Calculated properties

NiAl$_{3}$Si$_{2}$O$_{10}$ (P$\bar{1}$, no. 2) by DFT-HSE06 → calculated minimum vertical gap between the valence and conduction bands 2.92 eV
SrSO$_{4}$ (P2$_{1}$/c, no. 14) by HSEsol → calculated minimum vertical gap between the valence and conduction bands 8.08 eV, volumetric mass density 3.92 g cm⁻³, formation energy ΔE$_{cp}$ relative to the most competing phases -313 meV per atom [experiment: SrSO4 (celestite, Pnma): density = 3.95 g/cm³ (given as specific gravity)]
ordered ZnSn$_{0.5}$Si$_{0.5}$N$_{2}$ (Pna2$_{1}$, no. 33) by DFT-HSE06 → calculated minimum vertical gap between the valence and conduction bands 2.74 eV, calculated band gap with SOC 2.69 eV
Li$_{2}$SbAsO$_{4}$F$_{4}$ (P$\bar{1}$, no. 2) by DFT-HSE06 → calculated minimum vertical gap between the valence and conduction bands 4.37 eV
KLiO (P4/nmm) by DFT-HSE06 → calculated minimum vertical gap between the valence and conduction bands 4.52 eV, volumetric mass density 2.60 g cm⁻³
SrMgO$_{2}$ (P6$_{3}$/mmc, no. 194) by DFT-HSE06 → calculated minimum vertical gap between the valence and conduction bands 4.82 eV, calculated band gap with SOC 4.82 eV, volumetric mass density 4.68 g cm⁻³, formation energy ΔE$_{cp}$ relative to the most competing phases 223 meV per atom
K$_{3}$ReO$_{5}$ (P3$_{1}$21, no. 152) by DFT-HSE06 → calculated minimum vertical gap between the valence and conduction bands 4.44 eV, calculated band gap with SOC 4.34 eV, volumetric mass density 4.00 g cm⁻³, formation energy ΔE$_{cp}$ relative to the most competing phases -83 meV per atom
Cs2(SH)(SeH) (P4/m) by DFT-HSE06 → calculated minimum vertical gap between the valence and conduction bands 4.23 eV, calculated band gap with SOC 4.16 eV
Na$_{2}$Sr$_{2}$Th$_{3}$N$_{6}$ (R$\bar{3}$m, no. 166) by DFT-HSE06 → calculated minimum vertical gap between the valence and conduction bands 2.20 eV, calculated band gap with SOC 1.87 eV
Li$_{7}$Ge$_{2}$B$_{3}$O$_{12}$ (I$\bar{4}$, no. 82) by B3LYP → calculated minimum vertical gap between the valence and conduction bands 6.80 eV, calculated band gap with SOC 6.53 eV, volumetric mass density 3.27 g cm⁻³
Na$_{2}$Ga$_{2}$ThSi$_{3}$O$_{12}$ (I4$_{1}$/acd, no. 142) by DFT-HSE06 → calculated minimum vertical gap between the valence and conduction bands 5.88 eV
ZnGa$_{2}$SnN$_{4}$ (Cmc2$_{1}$, no. 36) by DFT-HSE06 → calculated minimum vertical gap between the valence and conduction bands 2.05 eV, calculated band gap with SOC 2.05 eV
CaMgB4C4 (P4/nbm) by DFT-HSE06 → calculated minimum vertical gap between the valence and conduction bands 1.84 eV
MgGa$_{2}$O$_{4}$ (P4$_{1}$22, no. 91) by DFT-HSE06 → calculated minimum vertical gap between the valence and conduction bands 4.86 eV
Sr$_{2}$HfSiO$_{6}$ (Fm$\bar{3}$m, no. 225) by DFT-HSE06 → calculated minimum vertical gap between the valence and conduction bands 5.99 eV
NaTaTe$_{2}$ (P31m, no. 157) by DFT-HSE06 → calculated minimum vertical gap between the valence and conduction bands 0.97 eV, calculated band gap with SOC 0.86 eV